Simulation summary

a-Al2O3, reaction Al-O + CH3OH → Al-OCH3 + H-O of one molecule with one Al-O bond, at one 1.81 Å bond picked as typical, with the attacked Al bonded to 4 O, and the leaving O to 4 Al at angles of 105°, 106° and 109° to the bond; PBE0-D3(BJ) on r²SCAN+rVV10 geometries (remark: barely checked against measurements; a learned potential made the glass; other bonds change too; probably about 0.2 eV too low, to judge by coupled cluster on molecules; the search is unsure in glasses with a metal; includes a lasting rearrangement of the glass; a higher saddle may lie on the way); transition-state energy (relative to the free gas and the empty glass): 5.06 eV
fluorine-doped silicate glass (SiOF) with 7 at% F (Si36F8O68 supercell), reaction Si-F + HCl → Si-Cl + HF of one molecule with one Si-F bond, at one 1.57 Å bond picked as typical, with the attacked Si bonded to 1 F and 3 O, and the leaving F to 1 Si; r²SCAN on r²SCAN+rVV10 geometries (remark: barely checked against measurements; the glass is a bond-switching model; probably about 0.2 eV too low, to judge by coupled cluster on molecules); transition-state energy (relative to the free gas and the empty glass): 1.81 eV; activation barrier (from the molecule's lowest state beside the bond): 1.97 eV
clean (110) facet of Mo, reaction [C4H7O]* + Ru(tmm)(CO)3 → [C4H7O]Ru(tmm)(CO)2* + CO (Ru(tmm)(CO)3 = tricarbonyl(trimethylenemethane)ruthenium) at a full inhibitor layer of butanal (bound by butanal → C4H7O* + ½ H2; 5.9 per nm²), 1.54 nm² cell; r²SCAN+rVV10 (remark: not checked against measurements; a structure isn't fully relaxed; from a constrained structure, not a true saddle); transition-state energy (relative to the separated reactants): 4.67 eV; activation barrier (from the adsorbed state): 5.15 eV
amorphous SiO2 with 4.1 OH/nm², reaction O-[C5H13O2Si]* + Ru(EtCp)2 → O-Ru(EtCp)* + [C5H13O2Si]EtCp (Ru(EtCp)2 = bis(ethylcyclopentadienyl)ruthenium) at a full inhibitor layer of trimethoxy(propyl)silane (bound by Si(nPr)(OMe)3 + H* → SiC5H13O2* + CH4O; 2.8 per nm²), less one molecule per cell,, 1.45 nm² cell; ωB97M-V//r²SCAN+rVV10 (remark: not checked against measurements; from a constrained structure, not a true saddle; one patch of a glass that a learned potential made; the slab has a lower form); transition-state energy (relative to the separated reactants): 4.46 eV; activation barrier (from the adsorbed state): 5.39 eV